DFT results

| compound | symmetry | case | method | remark | result |
|---|---|---|---|---|---|
| monoclinic HfO2 | P2_1/c | Al–H complex (Al_Hf–H_i), charge +1, spin 1/2, about C1 symmetry, nucleus: Hf with 7 O at 2.02 to 2.25 Å, 2.2 Å from the atom with the most spin | HSE06 | a lower, rearranged state exists | net spin on the atom (in its Voronoi cell) -0.007 electrons; net d spin on the atom (in its PAW sphere) -0.007 electrons |
| amorphous ZrO2 network | - | one He atom | PBE0-D3(BJ) on r²SCAN+rVV10 geometries | not checked against measurements; a learned potential made the glass | solution energy at the lowest site (from the free gas, negative if bound, median over 5 cells) 0.18 eV |
| diamond cubic Si | Fd-3m | N–O complex (N_Si–O_i), charge 0, spin 1/2, about C1 symmetry, nucleus: Si with 4 Si at 2.35 to 2.36 Å, 3.72 Å from the atom with the most spin | PBEsol on HSE06 geometries | the isotropic part lacks core polarization | isotropic ²⁹Si hyperfine coupling a -27.0 MHz; axial ²⁹Si hyperfine coupling b (A∥ = a + 2b) -3.94 MHz |
| InGaZnO4 quenched into the amorphous state at 270 K ps⁻¹ | - | O atom (bonded to 1 In, 2 Ga and 1 Zn at 1.91 to 2.20 Å), non-defective cell, melt-quench realization 1 | r2SCAN | such values missed their lab check; a learned potential made the glass | quadrupole coupling C_Q of ¹⁷O 0.96 MHz; field-gradient asymmetry η 0.51 |
| the gas-phase dissociation RuI(CO)3 → Ru(CO)3 + I | - | - | ωB97M-V//ωB97X-D3(BJ) | not checked against measurements | bond dissociation energy at 0 K 2.58 eV |
| the gas-phase dissociation MeCp⁺ → C6H6⁺ (SMILES CC1=CC=C[C]1) + H | - | parent molecule: methylcyclopentadienyl radical | ωB97M-V//ωB97X-D3(BJ) | not checked against measurements; a ground state's spin is unsure | dissociation energy at 0 K 5.01 eV |
| CNH2(ads) on Al3Ta(110) with Al termination | - | - | r²SCAN+rVV10//rev-vdW-DF2 | the same calculation in rev-vdW-DF2 missed its lab check | formation energy (against CH4(g), NH3(g) and H2(g)) 2.29 eV |
| the aqueous equilibrium [WO4]²⁻ + C6H6O2 ⇌ [WO3(C6H4O2)(H2O)]²⁻ | - | ligand, in any protonation state: catecholate | DLPNO-CCSD(T)/CBS//B3LYP-D4 plus ωB97M-V/SMD solvation with no outer waters | not checked against measurements, and ωB97M-V/SMD's mean absolute error on binding constants is 8.1 log units | log10 of the equilibrium constant at 25 °C 2.9 |
| SiH2F2(a) → SiH2F(a) + F(a) on the W(110) facet | - | - | harmonic transition-state theory on r²SCAN+rVV10//rev-vdW-DF2 | the same calculation in rev-vdW-DF2 missed its lab check on barriers; it probably has a faster way to split | log10 of the forward rate constant in s⁻¹ (200 °C) 8.2; log10 of the forward rate constant in s⁻¹ (300 °C) 9.0; log10 of the forward rate constant in s⁻¹ (400 °C) 9.5; log10 of the backward rate constant in s⁻¹ (300 °C, per site at unit coverages) 9.7; log10 of the reaction probability per collision from the gas (300 °C) 0.0 |
| β-Si3N4 | - | B–O complex (B_Si–O_N), charge -1, spin 1/2, on the N site with 3 Si at a mean 1.74 Å, about C1 symmetry, nucleus: Si with 4 N at 1.70 to 1.76 Å, 3.1 Å from the atom with the most spin | PBEsol on HSE06 geometries | this charge is never the stable one | net spin on the atom (in its Voronoi cell) 0.031 electrons |
| clean Ru(0001) | - | reaction Hf(OiPr)4 → C12H27HfO4* + H* (by C-H scission; Hf(OiPr)4 = tetraisopropoxohafnium) at a full inhibitor layer of (dimethylamino)trimethylsilane (bound by SiMe3(NMe2) → SiC5H14N* + ½ H2; 1.9 per nm²), at a gas pressure of 10 Pa, in a 1.57 nm² simulation cell | transition-state theory on r²SCAN+rVV10 | not checked against measurements; an unconfirmed saddle; assumes that the H is carried off; the inhibitors move aside, over an unknown barrier; with estimated vibrations | log10 of the net rate per site in s⁻¹, ignoring competing reactions (150 °C) -2.6; log10 of the net rate per site in s⁻¹, ignoring competing reactions (250 °C) -3.0; log10 of the net rate per site in s⁻¹, ignoring competing reactions (350 °C) -3.3 |
| trigonal Te | - | Ru interstitial defect | r²SCAN+rVV10 with HSE06 band edges | a lower state may be missing; this method missed its lab check | lowest stable charge -1 e |
| α-cristobalite SiO2(101) with 4.9 single silanols per nm² | - | F atom (in CF2; bonded to C; one of 2 alike) of reacted CF2 (turned into CHF2O (with OH from the slab, on Si)), coverage 0.61 per nm² | HSE06 ΔSCF on r²SCAN+rVV10 geometries | not checked against measurements; other products may be lower | core-level F 1s binding-energy shift (relative to F bonded to C in gaseous CF2) -3.00 eV |
| gaseous WO2Br | - | partial pressure 10 Pa in 100 Pa of N2 | unimolecular rate theory on PBE0-D3(BJ) | the same calculation in ωB97M-V missed its lab check on main-group rates | log10 of an upper bound on the total one-step unimolecular decomposition rate in s⁻¹ (100 °C) -43.6; log10 of an upper bound on the total one-step unimolecular decomposition rate in s⁻¹ (200 °C) -31.7; log10 of an upper bound on the total one-step unimolecular decomposition rate in s⁻¹ (300 °C) -24.1; log10 of an upper bound on the total one-step unimolecular decomposition rate in s⁻¹ (400 °C) -18.8 |
| rutile TiO2 with 1 B for Ti and 1 interstitial H in 8 formula units | - | lowest arrangement found, stress-free, space group P1, the ideal rutile cell's axes a ≤ b | PBEsol | the same calculation in PBEsol on the r2SCAN+rVV10 structure missed its lab check | optical permittivity along a 6.25; optical permittivity along b 6.19; optical permittivity along c 7.36 |
| interstitial O in amorphous In-Ga-Zn oxide (In:Ga:Zn = 4:2:3) | - | - | r2SCAN | a learned potential made the glass; not checked against measurements, and a related check on crystals missed | standard deviation over sites of the transition level (0/-2) 0.27 eV; standard deviation over sites of the transition level above valence band (0/-2) 0.26 eV |